| crystal | space group | functional | formation energy [eV per atom] |
|---|---|---|---|
| tetragonal Hf3TaFe4 | P4/mmm, tetragonal | PET-OMat-S (machine-learned potential) | -0.29 |